formula, system, method, remark, result
bare W(110), "full inhibitor layer of (diethylamino)trimethylsilane (bound by SiMe3(NEt2) → SiC7H18N* + ½ H2), 1.48 nm² cell, 2.0 molecules per nm²", r²SCAN+rVV10, -, maximum opening diameter after the weakest-bound molecule is lost 6.2 Å; van der Waals footprint of the molecules as a fraction of the surface area 0.94; diameter of the widest gap between adsorbed molecules 1.3 Å; average elevation of the molecules' outermost atoms above the surface 5.5 Å
clean Cu(111) surface, "full inhibitor layer of phenylphosphonic acid (bound by PhPO3H2 → PC6H6O3* + ½ H2), 1.48 nm² cell, 4.7 molecules per nm²", r²SCAN+rVV10, -, maximum opening diameter after the weakest-bound molecule is lost 2.3 Å
amorphous Al2O3 with 7.2 OH/nm², "full inhibitor layer of 1,2-ethanedithiol (bound by ethanedithiol + OH* → C2H5S2* + H2O), 1.11 nm² cell, 2.7 molecules per nm²", r²SCAN+rVV10, one patch of a glass that a learned potential made; the full layer is unfavourable at 200 °C and 100 Pa; the slab has a lower form, maximum opening diameter after the weakest-bound molecule is lost 3.9 Å; van der Waals footprint of the molecules as a fraction of the surface area 0.72; diameter of the widest gap between adsorbed molecules 2.7 Å; average elevation of the molecules' outermost atoms above the surface 2.6 Å
amorphous HfO2 with 6.7 OH per nm², "full inhibitor layer of (tert-butyl)(dimethylamino)dimethylsilane (bound by SiMe2(tBu)(NMe2) + H* → SiC6H15* + C2H7N), 1.19 nm² cell, 1.7 molecules per nm²", r²SCAN+rVV10, one patch of a glass that a learned potential made; this layer may not form, maximum opening diameter after the weakest-bound molecule is lost 8.2 Å; van der Waals footprint of the molecules as a fraction of the surface area 0.67; diameter of the widest gap between adsorbed molecules 3.1 Å; average elevation of the molecules' outermost atoms above the surface 4.2 Å
amorphous SiO2 with 4.1 OH per nm², "full inhibitor layer of butylamine (bound by BuNH2 + OH* → C4H10N* + H2O), 1.45 nm² cell, 3.4 molecules per nm²", r²SCAN+rVV10, one patch of a glass that a learned potential made; the full layer is unfavourable at 200 °C and 100 Pa; the slab has a lower form; this layer may not form, maximum opening diameter after the weakest-bound molecule is lost 2.5 Å; van der Waals footprint of the molecules as a fraction of the surface area 0.85; diameter of the widest gap between adsorbed molecules 2.6 Å; average elevation of the molecules' outermost atoms above the surface 3.7 Å